Q: What does HSE06 on r2SCAN geometries give for a Ga atom (bonded to 4 O at 1.82 to 1.92 Å) (the 3rd highest in coupling of 3 such) in amorphous Ga-Zn mixed oxide with a molar Ga-to-Zn ratio of 5:1 (no defects, quench #6) (remark: such values missed their lab check; a learned potential made the glass)?
A: The ⁷¹Ga quadrupole coupling constant (C_Q) is -22.6 MHz.

Task: estimate the HSE result for substitutional germanium on the zinc site in cubic Zn<sub>4</sub>SeS<sub>3</sub> (P-43m) (chemically ordered alloy, elemental reservoirs (Δμ<sub>i</sub> = 0 for all species)) (remark: not checked against measurements).
Answer: formation energy with the Fermi level at midgap 2.69 eV, lowest-formation-energy charge state at midgap 0.00 e, energy of formation for net charge +2 with the electron chemical potential at the VBM -0.24 eV and energy of formation for net charge 0 with the electron chemical potential at the VBM 2.69 eV

Task: estimate the r2SCAN+rVV10 result for an isolated Co atom on TiN(111) precovered with 1 ML of NH at the next-layer N positions (remark: this method missed its lab check on metal adatoms; an idealized termination; one such structure, met by chance).
Answer: adsorption energy from the isolated gas-phase atom, surface-incorporated or rearranged configuration -3.290 eV

Task: estimate the HSE result for Ga on Si's site next to Ge on Si's site in alpha-quartz SiO2 (P3221) (charge +1, spin 1, about C1 symmetry, nucleus: Ga with 4 O at 1.73 to 1.95 Å, part of the defect, 1.95 Å from the atom with the most spin).
Answer: C<sub>Q</sub>(⁶⁹Ga) -59.9 MHz, η 0.67, spin density integrated over the atom's Voronoi cell -0.013 electrons, site-projected net spin of s character (PAW sphere) -0.009 electrons, spin-up minus spin-down p occupation in the atom's PAW sphere -0.019 electrons and atomic d spin population ρ<sub>d</sub> (PAW sphere) 0.007 electrons